{"compound": "HfMgN2", "space_group": "I4_1/amd", "method": "r²SCAN with independent particles and HSE06's gap, where absorption reaches 1 per μm", "remark": "1.19 eV above the gap", "E(α = 1 μm⁻¹) [eV]": 2.99}
{"compound": "Bi3SbTe6", "space_group": "R3m", "method": "r²SCAN with independent particles and HSE06's gap, where absorption reaches 1 per μm", "remark": "by direct transitions alone, 0.16 eV above the indirect gap", "E(α = 1 μm⁻¹) [eV]": 1.15}
{"compound": "Tl2HgSiSe4", "space_group": "I-42m", "system": "gap: own, wavelength: 589, thickness: 500", "method": "r²SCAN with independent particles and r²SCANh's gap, where absorption reaches 1 per μm", "remark": "0.57 eV above the gap", "E(α = 1 μm⁻¹) [eV]": 2.21}
{"compound": "Tl2Cu3Se6O18", "space_group": "P-1", "method": "r²SCAN+U with independent particles and r²SCAN+U's gap, where absorption reaches 1 per μm", "remark": "by direct transitions alone, 0.10 eV above the indirect gap", "E(α = 1 μm⁻¹) [eV]": 2.20}